Computed values

tetragonal Al2RhNi in P4/mmm, No. 123; PBEsol; ΔEf -0.84 eV atom⁻¹
SnCdSe2 in R-3m; PBEsol; ΔEf -0.45 eV atom⁻¹
beta-In2CdSe4 in I-4, No. 82; PBEsol; ΔEf -0.53 eV atom⁻¹
orthorhombic Al8Os3Ru in Immm, No. 71; PET-OMAD-S (machine-learned potential); ΔEf -0.55 eV atom⁻¹